Simulation summary

At the r²SCAN+rVV10 level, yttrium-doped Al0.75Sc0.25N, hexagonal BN-like polymorph with planarity enforced, 2.08% cation-site doping (0 GPa, Al35Sc12YN48 quasirandom supercell, single configuration) shows a volume per cation site of 21.49 Å³ and a c/a ratio of 1.252.
According to r²SCAN on HSE06 geometries, substitutional zinc in diamond cubic Si (charge -1, spin 1/2, about Cs symmetry, nucleus: Zn with 4 Si at 2.35 to 2.50 Å, part of the defect, 2.5 Å from the atom with the most spin) (remark: the isotropic part lacks core polarization) has an isotropic ⁶⁷Zn hyperfine coupling a of -11.2 MHz and an axial ⁶⁷Zn hyperfine coupling b (A∥ = a + 2b) of 9.54 MHz.
According to ωB97M(2)//PBE0-D3(BJ), the gas-phase reaction W(OMe)6 + H2O → W(OH)(OMe)5 + MeOH (remark: not checked against measurements; the barrier from the reactants' complex may be much higher) has an activation enthalpy at 298 K (one step, from separated reactants) of 55.0 kJ/mol.
According to PBE0-D3(BJ), gaseous Zr(nBu)Cl3 has a Zr-C distance (centre to ligand) of 2.159 Å, a shortest Zr-Cl distance (centre to ligand) of 2.333 Å, a longest Zr-Cl distance (centre to ligand) of 2.345 Å, an intrinsic atomic orbital charge on the central Zr of 1.28 e and a Bader charge on the central Zr of 2.29 e.
At the r2SCAN level, an In atom (with a share of the trapped electrons; neighbours O at 2.11, 2.18, 2.35, 2.42 and 2.43 Å; nearest metal Ga at 2.90 Å; 1.76 Å from the defect) at an O vacancy (charge 0; the missing O was bonded to 2 In and 1 Ga; nearest metals Ga at 1.6 Å, In at 1.8 Å, In at 1.9 Å, In at 3.1 Å and Ga at 3.3 Å) in a-In–Ga–Zn–O with cation ratio In:Ga:Zn = 4:2:3 (remark: a learned potential made the glass) shows a gain of s electrons in the atom's sphere (relative to the same atom without the defect) of 0.09.
At the r²SCAN on r²SCAN+rVV10 geometries level, an F atom (bonded to 3 Cu of the surface; one of 2 alike) of reacted F2 (split into 2 × F (on Cu)) on bare Cu(111) (coverage 1.14 per nm²) (remark: other products may be lower) shows a Bader charge of F (ground state) of -0.70 e, a Bader charge of F (with the core hole, counting its charge) of -0.06 e and an adsorbate's gain of Bader electrons with the core hole (which overstates the charge transfer) of 0.38.
According to r2SCAN, Cu-doped Rh Σ5 (210)[001] symmetric tilt grain boundary (fcc) (one segregated atom for every 0.81 nm² of boundary) (remark: only its sign was checked against measurements; the host has moments that may be an artifact) has a Rice-Wang change in the work of separation per solute atom (negative if embrittling) (solute at its most stable site on either fracture surface) of -0.55 eV and a change in the work of separation per area (solute at its most stable site on either fracture surface) of -0.11 J/m².
At the B2GP-PLYP-D3(BJ)//ωB97X-D3(BJ) level, GeH2F → GeHF + H (gas phase) (remark: not checked against measurements) shows a bond dissociation energy at 0 K of 1.81 eV.
According to PBEsol + Kubo-Greenwood, randomly distributed substitutional Ti on Si sites in TiSi2 in Cmcm (c = 3.0/100 per lattice site, or 5% relative to Si sites only, static ions, directional average) (remark: not checked against measurements) has a residual resistivity of 121 μΩ cm and a residual resistivity per defect concentration of 40 μΩ cm per % of sites.
According to PBE0-D3(BJ), the gas-phase reaction MgH2 + NH3 → MgH(NH2) + H2 (remark: not checked against measurements; the barrier from the reactants' complex may be much higher) has an activation enthalpy at 298 K (one step, from separated reactants) of 0.6 kJ/mol and an activation entropy at 298 K and 1 bar (one step, from separated reactants) of -117 J/(mol K).
According to r²SCAN+rVV10, the etch step (*N)2(*NH)Si(NH2) + HBr(g) → (*N)2(*NH)SiBr + NH3(g) (HBr replacing NH2) on β-Si3N4(0001) passivated by 6.0 NH2 and 6.0 NH per nm² (1.50 nm² surface cell) (remark: the saddle covers only a later part of the step) has a Bader charge of the reacting Si atom at the transition state of 2.97 e, a Bader charge of the reacting N atom at the transition state of -1.13 e, a Bader charge of the reacting Br atom at the transition state of -0.69 e and a Bader charge of the reacting H atom at the transition state of 0.39 e.
At the RPBE//rev-vdW-DF2 level, the reaction CHOH* → CH* + OH* on Si-terminated TaSi2(10-12) (remark: the surface itself rearranges) shows an activation barrier from the adsorbed reactant of 0.32 eV.
At the r²SCAN+rVV10 level, polar orthorhombic ZrO2 (space group 29) with cation-site Ba at 3.12% and compensating O vacancies on 1.56% of the O sublattice ((111) film with εxx = εyy = +2% in the film plane, one quasirandom Zr31BaO63 supercell, monodomain, index 1 for the long axis, index 3 for the polarization direction relative to fluorite) (remark: not checked against measurements) shows a piezoelectric constant d33,f of a clamped film (along its normal) of -1.57 pm/V.
At the r2SCAN level, an In atom (bonded to 5 O; 3.62 Å from the defect) at an O vacancy (charge +2; the missing O was bonded to 1 Ga and 2 Zn; nearest metals Ga at 2.0 Å, Zn at 2.1 Å, Zn at 2.7 Å, Ga at 3.1 Å and Ga at 3.1 Å) in amorphous phase of InGaZnO4 (3 K/ps quench) (remark: not checked against measurements; a learned potential made the glass; the structure isn't a minimum in HSE06; includes a lasting rearrangement of the glass; without the cell's charged background, about 0.2 eV higher per unit of positive charge; with the core hole its sign may differ) shows an initial-state In 1s binding-energy shift (relative to its element's mean in the defect-free film) of 0.17 eV and an initial-state In 1s binding-energy shift (relative to the same atom without the defect) of -0.11 eV.
At the r²SCAN+rVV10 level, the removal of one surface atom as IrF4(g) on F/Ir(111) with 7.9 F atoms nm⁻² adsorbed on the originally clean surface (0.76 nm² surface cell) (remark: not checked against measurements; an upper bound) shows a removal energy (at the easiest site found, with any ligands taken from the surface) of 5.43 eV.
At the LAK + a wind-force scattering model level, the jump of one solute Rh atom into a neighboring Ru vacancy in Ru in P63/mmc (2.64 Å jump with fractional vector 0.33, 0.67, 0.5) (remark: the same calculation in r2SCAN missed its lab check; its sign is often wrong in transition metals) shows an electron-wind coefficient K, the wind's effective charge times the resistivity (negative if pushed along the electron flow) (current along the jump) of 56 μΩ cm.